amorphous Si3N4 with 4.3 NH2 and 4.3 NH per nm², reaction N-H* + Hf(MeCp)2Me(OMe) → N-Hf(MeCp)2Me* + MeOH (Hf(MeCp)2Me(OMe) = methoxo(methyl)bis(methylcyclopentadienyl)hafnium) at a full inhibitor layer of acetic acid (bound by AcOH + NH2* → C2H3O2* + NH3; 4.3 per nm²), 1.16 nm² cell, gas at 10 Pa by transition-state theory on r2SCAN+rVV10 (remark: not checked against measurements; a spectator ligand has slipped on or left its metal; its edge-sharing tetrahedra may be unusually reactive; one patch of a glass that a learned potential made; the slab has a lower form; with estimated vibrations) => Arrhenius activation energy of the reaction from the adsorbed state at 250 °C 2.30 eV, log₁₀ of the Arrhenius prefactor for the surface reaction starting from the adsorbed state, in s⁻¹, at 250 °C 9.8, decadic logarithm of the rate coefficient in s⁻¹ for reaction out of the adsorbed state at 250 °C -12.3, log10 of the back-reaction rate constant in s⁻¹ at 250 °C 10.2, Arrhenius activation energy for desorption of the gaseous product at 250 °C 0.73 eV, log10(ν_des / s⁻¹) of the gaseous product at 250 °C 18.7
amorphous SiO2 with 4.1×10¹⁴ OH/cm², reaction [C2H2N3]* + HfCl4 → Cl* + [C2H2N3]HfCl3 at a full inhibitor layer of 1,2,4-triazole (bound by triazole + OH* → C2H2N3* + H2O; 3.4 per nm²), 1.45 nm² periodic slab, gas held at 10 Pa by transition-state theory on ωB97M-V//r2SCAN+rVV10 (remark: not checked against measurements; an unconfirmed saddle; one patch of a glass that a learned potential made; the slab has a lower form; with estimated vibrations) => Arrhenius activation energy of the reaction from the adsorbed state at 250 °C 1.97 eV, decadic logarithm of the rate coefficient in s⁻¹ for reaction out of the adsorbed state at 250 °C -5.9, log10 of the back-reaction rate constant in s⁻¹ at 250 °C 4.1, log10 of the reaction probability at 250 °C -7.0
bare Ru(0001), reaction [C4H7O]* + Hf(NMe2)4 → NMe2* + [C4H7O]Hf(NMe2)3* (Hf(NMe2)4 = tetrakis(dimethylamido)hafnium) at a full inhibitor layer of butanal (bound by butanal → C4H7O* + ½ H2; 3.8 per nm²), less one molecule per cell,, 1.57 nm² cell, gas at 10 Pa by transition-state theory on r2SCAN+rVV10 (remark: not checked against measurements; from a constrained structure, not a true saddle; with estimated vibrations) => Arrhenius activation energy of the reaction from the adsorbed state at 250 °C 0.68 eV, log₁₀ of the Arrhenius prefactor for the surface reaction starting from the adsorbed state, in s⁻¹, at 250 °C 13.1, decadic logarithm of the rate coefficient in s⁻¹ for reaction out of the adsorbed state at 250 °C 6.6, log10 of the back-reaction rate constant in s⁻¹ at 250 °C 0.8, log10 of forward reaction events per site per second at 250 °C, disregarding the reverse reaction -0.9
clean (110) surface of tungsten, reaction Hf(OtBu)4 → C16H35HfO4* + H* (by C-H scission; Hf(OtBu)4 = tetrakis(tert-butoxo)hafnium) at a full inhibitor layer of 3-hexyne (bound by hexyne → C6H9* + ½ H2; 3.4 per nm²), less one molecule per cell,, 1.48 nm² periodic slab, gas held at 10 Pa by transition-state theory on r2SCAN+rVV10 (remark: not checked against measurements; an unconfirmed saddle; with estimated vibrations) => Arrhenius activation energy of the reaction from the adsorbed state at 250 °C 0.78 eV, log₁₀ of the Arrhenius prefactor for the surface reaction starting from the adsorbed state, in s⁻¹, at 250 °C 9.7, decadic logarithm of the rate coefficient in s⁻¹ for reaction out of the adsorbed state at 250 °C 2.2, log10 of the back-reaction rate constant in s⁻¹ at 250 °C 3.2, log10 of the reaction probability at 250 °C -9.4
bare Cu(111), reaction [C8H17S]* + HfCl4 → Cl* + [C8H17S]HfCl3 at a full inhibitor layer of 1-octanethiol (bound by OctSH → C8H17S* + ½ H2; 6.1 per nm²), less one molecule per cell,, 1.48 nm² cell, gas at 10 Pa by transition-state theory on r2SCAN+rVV10 (remark: not checked against measurements; from a constrained structure, not a true saddle; the products lie above the transition state; the top may be a constrained point on the way into the layer; with estimated vibrations) => Arrhenius activation energy of the reaction from the adsorbed state at 250 °C 1.29 eV, log₁₀ of the Arrhenius prefactor for the surface reaction starting from the adsorbed state, in s⁻¹, at 250 °C 12.1, decadic logarithm of the rate coefficient in s⁻¹ for reaction out of the adsorbed state at 250 °C -0.4, log10 of the reaction probability at 250 °C -13.4
amorphous Al2O3 with 7.2 OH per nm², reaction O-H* + HfCl4 → O-HfCl3* + HCl at a full inhibitor layer of acetic acid (bound by AcOH + OH* → C2H3O2* + H2O; 5.4 per nm²), less one molecule per cell,, 1.11 nm² cell, gas at 10 Pa by transition-state theory on rev-vdW-DF2//r2SCAN+rVV10 (remark: not checked against measurements; one patch of a glass that a learned potential made; the reference layer relaxed to a lower form; the slab has a lower form; with estimated vibrations) => Arrhenius activation energy of the reaction from the adsorbed state at 250 °C 1.90 eV, decadic logarithm of the rate coefficient in s⁻¹ for reaction out of the adsorbed state at 250 °C -5.2, log10 of the reaction probability at 250 °C -9.5
bare TiN(100) surface, reaction MoCl5 → MoCl5* (between the inhibitors) at a full inhibitor layer of benzotriazole (bound by benzotriazole → C6H4N3* + ½ H2; 5.0 per nm²), less one molecule per cell,, 1.78 nm² periodic slab, gas held at 10 Pa by transition-state theory on rev-vdW-DF2//r2SCAN+rVV10 (remark: not checked against measurements; from a constrained structure, not a true saddle; its electronic state is in doubt; the adsorbed precursor is ionized, so this holds only at about one per cell; the top may be a constrained point on the way into the layer; with estimated vibrations) => Arrhenius activation energy of the reaction from the adsorbed state at 400 °C 1.72 eV, decadic logarithm of the rate coefficient in s⁻¹ for reaction out of the adsorbed state at 400 °C -0.7, log10 of forward reaction events per site per second at 400 °C, disregarding the reverse reaction -7.7